{"compound": "an O vacancy with added N near the interface of amorphous Al2O3 on amorphous InGaZnO4", "system": "5.1 Å into the amorphous Al2O3 from interface 2", "method": "DFT-r2SCAN", "remark": "one site in one model; one charge is only metastable; the same calculation in HSE06 missed its lab check", "(0/-1) charge transition level above the a-InGaZnO4 VBM [eV]": 1.83}
{"compound": "oxygen vacancy with incorporated nitrogen near the interface between amorphous SiO2 and the amorphous InGaZnO4 beneath it", "system": "z = 0.7 Å into amorphous InGaZnO4, with z = 0 at interface 2", "method": "HISS", "remark": "one site in one model; the glass itself may hold the carrier; includes a wider rearrangement of the stack; its depth differs with its charge; the same calculation in HSE06 missed its lab check", "(+3/+2) charge transition level above the a-InGaZnO4 VBM [eV]": 0.65}